First-principles data

polar orthorhombic (Pca21) Hf0.5Zr0.5O2 with Ti on 6.25% of the cation sites, (001) film at 0% biaxial strain, one quasi-random Hf15Zr15Ti2O64 cell, uniform polarization reversal through the tetragonal structure by r2SCAN (remark: not checked against measurements) → activation barrier for ferroelectric switching 56.1 meV per formula unit, relative energy of the reversed state (initial state = 0, dopants not redistributed) 2.6 meV per formula unit, ½ΔP on switching, c-axis component 50.5 μC/cm2
Hf0.5Zr0.5O2 in the polar orthorhombic phase (space group Pca2_1, No. 29) with uncompensated V_O on 3.12% of O sites, stress-free, one quasi-random Hf16Zr16O62 cell, uniform polarization reversal with the polar and spacer layers swapping roles by r2SCAN+rVV10 (remark: not checked against measurements) → activation barrier for ferroelectric switching 64.8 meV per formula unit, relative energy of the reversed state (initial state = 0, dopants not redistributed) 15.8 meV per formula unit, ½ΔP on switching, c-axis component 55.0 μC/cm2
Hf0.5Zr0.5O2:Be (Pca2₁, 6.25% cation-site substitution, 3.12% of O sites vacant for charge balance), stress-free, one quasi-random Hf15Zr15Be2O62 cell, uniform polarization reversal with oxygen crossing the cation planes, through Pbcm by PBEsol (remark: not checked against measurements) → activation barrier for ferroelectric switching 179.1 meV per formula unit, relative energy of the reversed state (initial state = 0, dopants not redistributed) 49.2 meV per formula unit, ½ΔP on switching, c-axis component 68.1 μC/cm2
(Mg, Ti)-codoped w-AlN with Mg on 25% and Ti on 25% of cation sites, stress-free, one quasi-random Al24Mg12Ti12N48 cell, lowest unconstrained path found for polarization reversal in 48 formula units by PBEsol (remark: not checked against measurements; its saddle is one of uniform reversal) → activation barrier for ferroelectric switching 23.6 meV per formula unit
ZrO2:Ca (Pca2₁, 3.12% cation-site substitution, 1.56% of O sites vacant for charge balance), (111) film at +1% biaxial strain, one quasi-random Zr31CaO63 cell, uniform polarization reversal through the tetragonal structure by r2SCAN (remark: not checked against measurements) → activation barrier for ferroelectric switching 25.4 meV per formula unit, relative energy of the reversed state (initial state = 0, dopants not redistributed) 10.5 meV per formula unit, ½ΔP on switching, c-axis component 44.2 μC/cm2
polar orthorhombic (Pca21) HfO2 with Ti on 6.25% of the cation sites, (001) film at -3% biaxial strain, one quasi-random Hf30Ti2O64 cell, uniform polarization reversal through the tetragonal structure by PBEsol (remark: not checked against measurements; the tetragonal structure is no minimum here, so the path may pass by others) → activation barrier for ferroelectric switching 90.1 meV per formula unit, relative energy of the reversed state (initial state = 0, dopants not redistributed) 2.0 meV per formula unit, ½ΔP on switching, c-axis component 65.1 μC/cm2
wurtzite Al0.67Sc0.33N with Gd on 4.17% of the cation sites, stress-free, one quasi-random Al30Sc16Gd2N48 cell, lowest unconstrained path found for polarization reversal in 48 formula units by r2SCAN+rVV10 (remark: not checked against measurements) → activation barrier for ferroelectric switching 63.8 meV per formula unit
Hf0.5Zr0.5O2 in the polar orthorhombic Pca2_1 phase, (111) film at -2% biaxial strain, one quasi-random Hf16Zr16O64 cell, uniform polarization reversal through the tetragonal structure by PBEsol (remark: not checked against measurements) → activation barrier for ferroelectric switching 50.7 meV per formula unit, ½ΔP on switching, c-axis component 58.5 μC/cm2
polar Pca2₁ phase of Hf0.5Zr0.5O2 with 12.5 cat.% Nb and N on 6.25% of anion sites, stress-free, one quasi-random Hf14Zr14Nb4O60N4 cell, lowest unconstrained path found for polarization reversal in 32 formula units by r2SCAN (remark: not checked against measurements) → activation barrier for ferroelectric switching 47.8 meV per formula unit
HfO2:Ba (Pca2₁, 3.12% cation-site substitution, 1.56% of O sites vacant for charge balance), (111) film at +1% biaxial strain, one quasi-random Hf31BaO63 cell, uniform polarization reversal through the tetragonal structure by PBEsol (remark: not checked against measurements; the tetragonal structure is distorted) → activation barrier for ferroelectric switching 69.4 meV per formula unit, relative energy of the reversed state (initial state = 0, dopants not redistributed) 39.8 meV per formula unit, ½ΔP on switching, c-axis component 47.0 μC/cm2
Pca2_1 ZrO2:Si with 3.12% Si on the cation sublattice and 1.56% uncompensated O vacancies on the O sublattice, stress-free, one quasi-random Zr31SiO63 cell, uniform polarization reversal with oxygen crossing the cation planes, through Pbcm by r2SCAN+rVV10 (remark: not checked against measurements) → activation barrier for ferroelectric switching 141.2 meV per formula unit, relative energy of the reversed state (initial state = 0, dopants not redistributed) 19.3 meV per formula unit, ½ΔP on switching, c-axis component 70.5 μC/cm2
Hf0.5Zr0.5O2:Ga (Pca2₁, 6.25% cation-site substitution, 1.56% of O sites vacant for charge balance), (001) film at -2% biaxial strain, one quasi-random Hf15Zr15Ga2O63 cell, uniform polarization reversal through the tetragonal structure by r2SCAN (remark: not checked against measurements) → activation barrier for ferroelectric switching 54.4 meV per formula unit, relative energy of the reversed state (initial state = 0, dopants not redistributed) 38.5 meV per formula unit, ½ΔP on switching, c-axis component 50.9 μC/cm2
wurtzite AlN with Zn on 8.33% of the cation sites and Si on 8.33% of the cation sites, (0001) film at -2% biaxial strain, one quasi-random Al40Zn4Si4N48 cell, uniform polarization reversal through the layered hexagonal structure by LDA (remark: not checked against measurements) → activation barrier for ferroelectric switching 586.3 meV per formula unit, relative energy of the reversed state (initial state = 0, dopants not redistributed) 0.7 meV per formula unit, ½ΔP on switching, c-axis component 147.9 μC/cm2
polar o-HfO2 co-doped on the cation sublattice with La (3.12%) and Nb (3.12%), stress-free, one quasi-random Hf30LaNbO64 cell, uniform polarization reversal through the tetragonal structure by r2SCAN (remark: not checked against measurements) → activation barrier for ferroelectric switching 72.4 meV per formula unit, relative energy of the reversed state (initial state = 0, dopants not redistributed) -3.7 meV per formula unit, ½ΔP on switching, c-axis component 51.0 μC/cm2
wurtzite GaN with Mg on 12.5% of the cation sites and Ti on 12.5% of the cation sites, stress-free, one quasi-random Ga36Mg6Ti6N48 cell, uniform polarization reversal through the layered hexagonal structure by LDA (remark: not checked against measurements) → activation barrier for ferroelectric switching 279.7 meV per formula unit, relative energy of the reversed state (initial state = 0, dopants not redistributed) -0.8 meV per formula unit, ½ΔP on switching, c-axis component 131.2 μC/cm2
aluminum- and yttrium-doped Pca2_1 HfO2 with the two dopants on 6.25% and 6.25% of the cation sites respectively and 3.12% of the O sites vacant for charge compensation, stress-free, one quasi-random Hf28Al2Y2O62 cell, lowest unconstrained path found for polarization reversal in 32 formula units by PBEsol (remark: not checked against measurements; the polar phase is strongly distorted) → activation barrier for ferroelectric switching 26.1 meV per formula unit
polar orthorhombic (Pca21) HfO2 with Al on 6.25% of the cation sites and compensating vacancies on 1.56% of the O sites, with the dopants filling adjacent cation planes in turn, normal to the polar phase's c axis, stress-free, Hf30Al2O63 cell, uniform polarization reversal with the polar and spacer layers swapping roles by PBEsol (remark: not checked against measurements; another path to the same state is lower) → activation barrier for ferroelectric switching 76.4 meV per formula unit
polar orthorhombic (Pca21) Hf0.5Zr0.5O2 with Ge on 6.25% of the cation sites, (111) film at +2% biaxial strain, one quasi-random Hf15Zr15Ge2O64 cell, uniform polarization reversal through the tetragonal structure by LDA (remark: not checked against measurements; the tetragonal structure is distorted) → activation barrier for ferroelectric switching 29.4 meV per formula unit, relative energy of the reversed state (initial state = 0, dopants not redistributed) 17.0 meV per formula unit, ½ΔP on switching, c-axis component 42.8 μC/cm2
Hf0.5Zr0.5O2:Y (Pca2₁, 6.25% cation-site substitution, 1.56% of O sites vacant for charge balance), (111) film at +2% biaxial strain, one quasi-random Hf15Zr15Y2O63 cell, uniform polarization reversal through the tetragonal structure by LDA (remark: not checked against measurements) → activation barrier for ferroelectric switching 28.9 meV per formula unit, relative energy of the reversed state (initial state = 0, dopants not redistributed) 9.7 meV per formula unit, ½ΔP on switching, c-axis component 46.3 μC/cm2
wurtzite polymorph of ZnO, (0001) film at -2% biaxial strain, uniform polarization reversal through the layered hexagonal structure by PBEsol (remark: not checked against measurements) → activation barrier for ferroelectric switching 367.3 meV per formula unit
wurtzite GaN with zirconium substituted on 6.25% of cation sites and a compensating cation-vacancy concentration of 2.08% of cation sites, stress-free, one quasi-random Ga44Zr3N48 cell, lowest unconstrained path found for polarization reversal in 48 formula units by r2SCAN (remark: not checked against measurements) → activation barrier for ferroelectric switching 97.9 meV per formula unit
wurtzite ZnO with Be on 8.33% of the cation sites, stress-free, one quasi-random Zn44Be4O48 cell, lowest unconstrained path found for polarization reversal in 48 formula units by r2SCAN+rVV10 (remark: not checked against measurements) → activation barrier for ferroelectric switching 62.6 meV per formula unit
tellurium-doped HfO2 in the polar Pca2_1 phase, Te on 6.25% of cation sites, stress-free, one quasi-random Hf30Te2O64 cell, lowest unconstrained path found for polarization reversal in 32 formula units by r2SCAN (remark: not checked against measurements) → activation barrier for ferroelectric switching 58.5 meV per formula unit
polar Pca2₁ phase of ZrO2 with 3.12 cat.% Ga and F on 1.56% of anion sites, stress-free, one quasi-random Zr31GaO63F cell, uniform polarization reversal through the tetragonal structure by PBEsol (remark: not checked against measurements) → activation barrier for ferroelectric switching 36.3 meV per formula unit, relative energy of the reversed state (initial state = 0, dopants not redistributed) 11.0 meV per formula unit, ½ΔP on switching, c-axis component 50.7 μC/cm2